HSE06+rVV10 on r²SCAN+rVV10 geometries run on single Ti atom on suspended pristine single-layer 1H-WSe2, 2% biaxial tension applied (remark: not checked against measurements; a trap on the path costs more to leave; assumes that the spin changes freely) finished: penetration barrier through the sheet from the landing site = 0.62 eV